Simulation summary

Q: What does Stillinger-Weber (force field) give for Zn5S3Se2 (Cm) (+1% uniaxial strain along [001])?
A: The total energy per atom referenced to zero strain is 0.633 meV per atom and the uniaxial stress (+ tensile, − compressive) is 1.004 GPa.

Task: estimate the PBEsol result for Sc2TaVO8 (I-4) (-3% biaxial strain in the (001) plane).
Answer: total energy per atom referenced to zero strain 25.94 meV per atom and average in-plane stress (σxx + σyy)/2 (tensile > 0) -13.64 GPa

Task: estimate the vdW-DF result for Pb₄Se₇Sn₃ (R3̄m) (biaxially strained by -1% in the (0001) plane).
Answer: total energy per atom referenced to zero strain 1.407 meV per atom and average in-plane stress (σxx + σyy)/2 (tensile > 0) -0.735 GPa

Q: What does PBE+D3(BJ) give for ordered Sb₂Se₀.₅Te₂.₅ (P1) (biaxially strained by +3% in the (100) plane) (remark: doubtful: it relaxed to a cell whose proportions differ from the given one's by over 8%)?
A: The total energy per atom referenced to zero strain is 11.31 meV per atom and the average in-plane stress (σxx + σyy)/2 (tensile > 0) is 1.833 GPa.

Task: estimate the PBEsol result for MnGa4 (Im-3m) (+2.4% biaxial strain in the (001) plane) (remark: doubtful).
Answer: total energy per atom referenced to zero strain 11.38 meV per atom

Task: estimate the PET-OMAD-S (machine-learned potential) result for Cl₆KRbTi (F4̄3m) (under uniaxial strain of -0.5% in the [001] direction).
Answer: total energy per atom referenced to zero strain 0.027 meV per atom and uniaxial stress (+ tensile, − compressive) -0.068 GPa

Task: estimate the PBE result for GaAlAsSb (R3m) (+2% biaxial strain in the (0001) plane).
Answer: total energy per atom referenced to zero strain 7.176 meV per atom and average in-plane stress (σxx + σyy)/2 (tensile > 0) 2.121 GPa

Q: What does PET-OMat-S (machine-learned potential) give for Al₂Bi₂Ga₃Sb₃ (R3m) (biaxially strained by -2% in the (0001) plane)?
A: The total energy per atom referenced to zero strain is 7.581 meV per atom and the average in-plane stress (σxx + σyy)/2 (tensile > 0) is -2.013 GPa.

Q: What does rev-vdW-DF2 give for Ge2As2Te5 (P-3m1) (-2% biaxial strain in the (0001) plane)?
A: The total energy per atom referenced to zero strain is 6.344 meV per atom and the average in-plane stress (σxx + σyy)/2 (tensile > 0) is -1.850 GPa.

Q: What does r2SCAN give for Cl₄Cs₆O (R3̄c) (under uniaxial strain of -1% in the [0001] direction)?
A: The total energy per atom referenced to zero strain is 0.287 meV per atom and the uniaxial stress (+ tensile, − compressive) is -0.233 GPa.

Task: estimate the PBEsol result for InGaAl2O6 (Cm) (-3% biaxial strain in the (010) plane).
Answer: total energy per atom referenced to zero strain 19.91 meV per atom and average in-plane stress (σxx + σyy)/2 (tensile > 0) -9.857 GPa

Task: estimate the LDA result for ordered Sc₀.₅Al₀.₅N (P6̄m2) (sheared by +1.5% between the [11̄00] and [0001] axes).
Answer: total energy per atom referenced to zero strain 1.260 meV per atom and σ_shear 2.367 GPa

Task: estimate the PET-OMAD-S+D3(BJ) (machine-learned potential) result for a sheet of Hf3S5Se (+0.75% biaxial strain in its plane).
Answer: total energy per atom referenced to zero strain 1.117 meV per atom and average in-plane stress (tensile positive) 0.635 N/m

Q: What does MACE-MPA-0 (machine-learned potential) give for PtCu5Sn6 (C2/m) (+2% biaxial strain in the (001) plane)?
A: The total energy per atom referenced to zero strain is 5.242 meV per atom and the average in-plane stress (σxx + σyy)/2 (tensile > 0) is 2.070 GPa.

Task: estimate the PET-MAD-S 1.6 (machine-learned potential) result for BiSbTe (P3m1) (under uniaxial strain of +4.5% in the [11̄00] direction).
Answer: total energy per atom referenced to zero strain 6.066 meV per atom and uniaxial stress (+ tensile, − compressive) 1.368 GPa

Task: estimate the PET-OMAD-S (machine-learned potential) result for IrO₆V₃ (R3m) (biaxially strained by -1.5% in the (0001) plane).
Answer: total energy per atom referenced to zero strain 5.289 meV per atom and average in-plane stress (σxx + σyy)/2 (tensile > 0) -2.731 GPa

Task: estimate the MACE-MPA-0 (machine-learned potential) result for ε-NTi₂ (P4₂/mnm) (biaxially strained by -1.6% in the (001) plane).
Answer: total energy per atom referenced to zero strain 7.998 meV per atom and average in-plane stress (σxx + σyy)/2 (tensile > 0) -6.728 GPa

Q: What does Stillinger-Weber (force field) give for ordered CdS₀.₅Se₀.₅ (R3m) (biaxially strained by +1% in the (0001) plane)?
A: The total energy per atom referenced to zero strain is 2.016 meV per atom and the average in-plane stress (σxx + σyy)/2 (tensile > 0) is 1.216 GPa.

Q: What does MACE-MPA-0 (machine-learned potential) give for BaCaO₆Ti₂ (P4mm) (under uniaxial strain of +2% in the [110] direction)?
A: The total energy per atom referenced to zero strain is 2.762 meV per atom and the uniaxial stress (+ tensile, − compressive) is 3.736 GPa.

Task: estimate the PET-MAD-S 1.6 (machine-learned potential) result for HfNi₂Sn₂Ti (Pmn2₁) ((100) biaxial strain, ε∥ = +4.5%, ε⊥ = 0).
Answer: total energy per atom referenced to zero strain 57.85 meV per atom and average in-plane stress (σxx + σyy)/2 (tensile > 0) 10.46 GPa

Task: estimate the PBEsol result for Ga2B3P5 (Imm2) (+2.4% uniaxial strain along [001], other dimensions held).
Answer: total energy per atom referenced to zero strain 6.178 meV per atom and uniaxial stress (+ tensile, − compressive) 5.601 GPa

Q: What does LDA give for In2PAs (P-4m2) (+2% biaxial strain in the (001) plane)?
A: The total energy per atom referenced to zero strain is 4.947 meV per atom and the average in-plane stress (σxx + σyy)/2 (tensile > 0) is 1.510 GPa.

Q: What does PET-OMat-S (machine-learned potential) give for Ga4PAs3 (Amm2) (-3% biaxial strain in the (001) plane)?
A: The total energy per atom referenced to zero strain is 14.65 meV per atom and the average in-plane stress (σxx + σyy)/2 (tensile > 0) is -3.540 GPa.

Task: estimate the LDA result for Ge₄Ni₂PtRu (Pm) (biaxially strained by -0.75% in the (010) plane) (remark: doubtful).
Answer: total energy per atom referenced to zero strain 0.870 meV per atom

Q: What does GFN1-xTB (tight binding) give for In3Ga2AlP6 (Cm) (+1% uniaxial strain along [100])?
A: The total energy per atom referenced to zero strain is 0.779 meV per atom and the uniaxial stress (+ tensile, − compressive) is 1.038 GPa.

Task: estimate the LDA result for MoSi₆W₂ (C222) (biaxially strained by -1% in the (001) plane) (remark: doubtful: it includes the strain energy of another functional's geometry).
Answer: total energy per atom referenced to zero strain 0.025 meV per atom

Task: estimate the r2SCAN result for GeSiW (P3₂12) (under uniaxial strain of +1.5% in the [0001] direction, other dimensions fixed).
Answer: total energy per atom referenced to zero strain 3.872 meV per atom and uniaxial stress (+ tensile, − compressive) 5.660 GPa

Q: What does rigid-ion Morse (force field) give for GeSiO4 (P21/c) (+2% uniaxial strain along [001])?
A: The total energy per atom referenced to zero strain is 3.825 meV per atom and the uniaxial stress (+ tensile, − compressive) is 6.874 GPa.

Q: What does SevenNet-0 (machine-learned potential) give for ordered NiSi₀.₁₂₅Ge₀.₈₇₅ (Pm) ((001) biaxial strain, ε∥ = +2.4%, ε⊥ = 0)?
A: The total energy per atom referenced to zero strain is 14.99 meV per atom and the average in-plane stress (σxx + σyy)/2 (tensile > 0) is 7.075 GPa.

Task: estimate the revPBE result for MgPb2S2Se (Immm) (-2.4% biaxial strain in the (001) plane).
Answer: total energy per atom referenced to zero strain 9.302 meV per atom and average in-plane stress (σxx + σyy)/2 (tensile > 0) -2.470 GPa

Q: What does PBEsol give for ordered Sn₀.₂₅Si₀.₇₅ (Fmm2) (biaxially strained by -0.75% in the (010) plane)?
A: The total energy per atom referenced to zero strain is 1.192 meV per atom and the average in-plane stress (σxx + σyy)/2 (tensile > 0) is -0.992 GPa.

Q: What does optB88-vdW give for N₂RuZr (R3̄m) (under uniaxial strain of +3% in the [112̄0] direction)?
A: The total energy per atom referenced to zero strain is 12.66 meV per atom and the uniaxial stress (+ tensile, − compressive) is 12.69 GPa.